| crystal | symmetry | theory | plasma frequency ωp [eV] | vF,rms [×10⁵ m/s] | electrical resistivity times electron MFP [×10⁻¹⁶ Ω m²] | lowest free-carrier plasma energy [eV] | maximum Drude plasma frequency [eV] | resistivity scaling figure of merit ρλ for the best axis [×10⁻¹⁶ Ω m²] |
|---|---|---|---|---|---|---|---|---|
| Sr3SbSe4 | I4/mmm | r2SCAN+rVV10 | 4.17 | 13.3 | 37.5 | 0.14 | 5.11 | 25.0 |
| ScNi4Ga8 | I4/mmm | r2SCAN | 4.40 | 5.55 | 15.7 | 4.18 | 4.50 | 15.6 |
| LaZn2Sn2 | Cmcm | r2SCAN | 4.26 | 7.52 | 21.7 | 2.16 | 4.99 | 16.3 |
| CrPd14Au | P4/mmm | r2SCAN | 4.75 | 2.97 | 8.23 | 4.36 | 4.94 | 7.89 |
| Cr9CoB6 | I4/m | r2SCAN | 2.11 | 1.73 | 20.6 | 1.60 | 2.32 | 17.2 |
| Sc5ZrAg4 | P4/mmm | r2SCAN | 3.70 | 3.68 | 14.0 | 2.55 | 4.16 | 11.5 |
| Pd9Pt2Au | P4/mmm | r2SCAN | 5.49 | 3.29 | 7.11 | 5.25 | 5.61 | 6.79 |
| Rh2PdSn | P4/mmm | r2SCAN | 5.03 | 4.20 | 8.73 | 4.69 | 5.65 | 7.54 |
| Ca3Pd4 | R-3 | r2SCAN | 3.65 | 5.08 | 19.8 | 3.54 | 3.70 | 19.3 |
| BaPd2Ag10 | Fmmm | r2SCAN | 4.79 | 7.13 | 16.2 | 4.53 | 4.92 | 14.9 |
| La3Ga3Al | C2/m | r2SCAN | 1.80 | 2.42 | 41.3 | 1.51 | 1.98 | 33.9 |
| Hf3VP4 | P3m1 | r2SCAN | 2.48 | 3.98 | 34.8 | 1.63 | 2.81 | 27.8 |
| La2Pd3CuGa4 | P-4m2 | r2SCAN | 4.47 | 4.78 | 12.4 | 3.31 | 4.94 | 9.94 |
| Er2Ni12P7 | P-6 | r2SCAN | 1.91 | 1.87 | 28.6 | 1.18 | 2.85 | 14.0 |
| FeRuP | P4/nmm | r2SCAN | 2.15 | 2.57 | 29.7 | 1.78 | 2.31 | 25.1 |
| SiBiP | P3m1 | r2SCAN+rVV10 | 5.53 | 14.0 | 22.6 | 0.38 | 6.76 | 15.1 |